rev-vdW-DF2 gives CH$_3$ adsorbed on the Mo(111) surface an adsorption-induced change in zero-point energy of 0.1 eV, a q$_{Bader}$(ads) of -0.53 e, a ΔΦ (after minus before adsorption) at one adsorbate per 1.2 nm² of -0.15 eV and a highest harmonic wavenumber of the adsorbate of 2949 1/cm.
transition-state theory on rev-vdW-DF2//r2SCAN+rVV10 gives the reaction Ru(tmm)(CO)3 → Ru(tmm)(CO)2* + CO (Ru(tmm)(CO)3 = tricarbonyl(trimethylenemethane)ruthenium) at a full inhibitor layer of butyl(dimethylamino)dimethylsilane (bound by SiMe2(nBu)(NMe2) + H* → SiC6H15* + C2H7N; 0.7 per nm²) on SiOCH model surface of methylated a-SiO$_2$ (2.8 Si-CH$_3$/nm², 1.4 OH/nm²) (1.45 nm² cell, gas at 10 Pa) (remark: not checked against measurements; from a constrained structure, not a true saddle; one patch of a glass that a learned potential made; the slab may have a lower form; with estimated vibrations) an Arrhenius activation energy for reaction from the adsorbed state (250 °C) of 1.94 eV, a log10 of the forward rate constant from the adsorbed state (s⁻¹) at 250 °C of -5.6, a log10 of the backward rate constant (s⁻¹) at 250 °C of 12.9 and a log10 of the reactive sticking probability at 250 °C of -19.6.
DLPNO-CCSD(T)/CBS//B3LYP-D4 plus ωB97M-V/SMD solvation gives Si-H bond oxidation by HO$_2$⁻ in water (Si cluster model SiH$_2$(SiH$_3$)-H) (3 further explicit waters, etchant at 1 mol/L, multistep oxidation) (remark: this method missed its lab check; the change with temperature is unreliable) a log10 of the Eyring rate constant per bond (s⁻¹) at 80 °C and 1 M etchant of 1.1.
r2SCAN-D4/SMD//B3LYP-D4 with 12 explicit outer waters predicts that the aqueous half-reaction [SeO3(OH)]⁻ + 2 H⁺ + 2 e⁻ ⇌ [SeO2(OH)]⁻ + H2O (remark: the method's mean absolute error on like measurements is 0.30 V) has a standard half-cell reduction potential versus SHE of 0.81 V.
r2SCAN+rVV10 gives interstitial N at the coincidence interface of Al3Sc(111) with two sheets of graphene (one solute atom per 0.87 nm², matched at 3:16 surface cells, rotated by 30°, graphene strained by 1.8% and 1.8%) (remark: the same calculation in r2SCAN missed its lab check; an idealized interface, with no sites tried inside the graphene) a Rice-Wang strengthening energy per solute atom (negative if embrittling) with the solute on the graphene fracture surface of 5.56 eV and a change in the work of separation per area (solute on the graphene fracture surface) of 1.03 J/m².
PBEsol on HSE06 geometries gives Ni incorporated on the Si sublattice in 4H-silicon carbide (4H polytype, charge +1, spin 1/2, on the hexagonal site of Si, about Cs symmetry, nucleus: C with 3 Si at 1.87 to 1.88 Å and 1 Ni at 1.94 Å, 1.94 Å from the atom with the most spin) a carbon-13 contact hyperfine coupling of 51.3 MHz, an anisotropic ¹³C HFC A$_{aniso}$ (A∥ = A$_{iso}$ + 2A_aniso) of 21.2 MHz and a local spin population from Voronoi analysis of 0.225 electrons.
a mean-field microkinetic model on rev-vdW-DF2 (worse than guessing on published processes) predicts that thermal atomic layer deposition of Ru on Ru(0001) using Ru(cod)(CO)$_3$ followed by HCOOH (doses: 10 Pa for 2 s then 100 Pa for 10 s, with 5 s purges, cod: 1,5-cyclooctadiene) (remark: this model missed its lab check; the model has no sink for the precursor's carbon, so any that stays limits growth; self-limited growth) has a net areal density of Ru atoms added per cycle at 400 °C of 2.2 atoms/nm².
r2SCAN+rVV10 gives a freestanding (011)-oriented HfO$_2$ thin film 8 cation layers thick, cut from the ferroelectric orthorhombic Pca2_1 phase (polar axis c, with 1 H2O taken up on each face per 37 Å² cell) (remark: not checked against measurements) a projection of the mid-slab polar displacement onto its bulk direction, normalized by the bulk magnitude of 67 %, an in-plane polar displacement of cations relative to anions at the film centre (magnitude) of 0.200 angstrom and a polar displacement of cations relative to anions at the film center, toward the positive surface of 0.072 angstrom.
HSE06 predicts that a C interstitial next to substitutional Sb in c-silicon (charge 0, spin 1/2, about Cs symmetry, nucleus: Si with 1 C at 1.77 Å, 2 Si at 2.31 Å and 1 Sb at 2.67 Å, 2.74 Å from the atom with the most spin) has a local spin population from Voronoi analysis of 0.020 electrons, an integrated s spin density inside the atomic PAW sphere of 0.003 electrons, a p contribution to the site's PAW-sphere spin magnetisation of 0.001 electrons and a d-orbital spin population in the atom's PAW sphere of 0.004 electrons.
transition-state theory on r2SCAN+rVV10 gives the reaction Si-CH3 + H2O → Si-OH + CH4 of one molecule with one Si-CH3 bond in Si$_{22}$C$_{22}$O$_{33}$H$_{66}$ model of organosilicate glass (SiCOH) with a methyl-to-silicon ratio of 1 (at one 1.84 Å bond picked as typical, with the attacked Si bonded to 3 O and 1 C, and the leaving C to 3 H and 1 Si at angles of 111°, 111° and 111° to the bond) (remark: not checked against measurements; the glass is a bond-switching model; may be several orders of magnitude too high; no tunnelling or back reaction) a base-10 logarithm of the unimolecular rate constant in s⁻¹ for reaction of the pre-reactive complex at 25 °C of -25.8 and a log10 per-bond rate (s⁻¹, equilibrated with 1 bar of gas, 25 °C) of -25.8.
r2SCAN+rVV10 predicts that restructured a-Al$_2$O$_3$ with OH groups after adsorption of 3.6 HF molecules per nm² (1.11 nm² cell) (remark: a rebuilt layer, which a real surface needn't reach; one patch of a glass that a learned potential made) has a mean Bader charge before modification of surface Al bonded to 1 F of the added atoms of 2.59 e, a post-modification mean Bader charge of surface Al bound to 1 added F of 2.60 e, an initial mean bond distance to back-bonded O neighbors, intact bonds, for surface Al that takes up 1 added F of 1.875 angstrom and an average length of the unbroken Al–O back bonds after surface modification, for surface Al atoms with 1 added F attached of 1.882 angstrom.
DD-PBE0 predicts that one Cl atom replacing one O atom in a-InGaZnO$_4$ cooled at a rate of 3 K ps⁻¹ (at an O site originally bonded to Zn at 2.02 Å, In at 2.07 Å, Zn at 2.10 Å, In at 2.12 Å, Fermi level at the conduction band minimum, against ½Cl2 and ½O2) (remark: a learned potential made the glass; not checked against measurements; one site in one model; includes a lasting rearrangement of the glass) has an E$_{form}$, charge state +1 of 2.08 eV.
ωB97X-D3(BJ) gives a ligand-transfer intermediate in the gas-phase reaction RhCl(CO)$_2$ + Al(CH$_3$)$_3$ → Rh(CH$_3$)(CO)$_2$ + Al(CH$_3$)$_2$Cl (singlet, with both the old and the new bonds) an entropy change from the isolated reactants at 298 K and 1 bar of -183.2 J/(mol K), a bond length d_Rh–Al of the additional bond between the two reacting species of 2.64 angstrom, a Mayer bond order of the additional Rh–Al bond between the two reactants of 0.21 and a Hirshfeld group charge Q of the atoms originating from the first reactant of 0.08 e.
rev-vdW-DF2 predicts that splitting of chemisorbed CH$_3$CH$_2$CH into adsorbed CH$_3$CH$_2$C and a hydrogen adatom on Si-terminated NiSi$_2$(111) has a TS C···H distance (bond cleavage) of 1.86 angstrom, a ν$_{imag}$ of the transition state (magnitude, slab frozen) of 802 1/cm, a net atomic Bader charges summed over the adsorbate in the transition state of -1.31 e and a zero-point energy correction to the forward activation energy of -0.16 eV.
PBEsol on HSE06 geometries predicts that a N interstitial in monoclinic zirconia (P2$_1$/c, No. 14) (charge 0, spin 1/2, about C1 symmetry, nucleus: Zr with 7 O at 2.05 to 2.35 Å and 1 N at 2.74 Å, 2.74 Å from the atom with the most spin) (remark: this charge is never the stable one; the isotropic part lacks core polarization) has a Zr-91 spin-dipolar hyperfine constant A$_{dip}$ (A∥ = A$_{iso}$ + 2A_dip) of -0.71 MHz.
PBEsol predicts that GaN (wurtzite), La content 33.3% of cation sites ((0001) film at +2% biaxial strain, one quasi-random Ga32La16N48 cell, single domain) (remark: not checked against measurements) has a piezoelectric stress coefficient e$_{31}$ of -0.82 C/m², a piezoelectric stress coefficient e$_{15}$ of -0.60 C/m² and an e$_{31}$,eff of a substrate-clamped thin film of -1.81 C/m².